[RPBE + harmonic transition-state theory on rescaled rev-vdW-DF2 geometries and vibrations] inward diffusive transport of fluorine at the aluminum termination of θ-CuAl2(001), 7 F adatoms per cell (9.6 per nm²), the least tightly bound one going from its lowest-energy adsorbed state to its lowest-energy absorbed state up to 2.15 Å deep, the rest staying on the surface (remark: not checked against measurements; the layer reconstructs the surface, and other reconstructions may be lower; a whole plane shifted sideways, so it may depend on the slab's size; the saddle leads to a state with a displaced host atom): base-10 logarithm of the rate constant in s⁻¹ at 200 °C = -3.3, base-10 logarithm of the rate constant in s⁻¹ at 300 °C = -0.4, base-10 logarithm of the rate constant in s⁻¹ at 400 °C = 1.5